## (110)-oriented silicon with hydrogen surface termination outside the reaction site, band of the Si-Si stretch of SiH3 bonded to Si (mixed with the motion of the slab's own bonds; one mode per cell) at the reacting site before the step SiH3* → SiH* + H2(g) (at two bonded surface atoms (Si-SiH3 and Si-H)), supercell cross-section 1.3 nm²
rev-vdW-DF2 results
remark: not checked against measurements; less sure, as it couples to atoms that were held
I_IR per cell (E ⊥ surface): 0.1 km/mol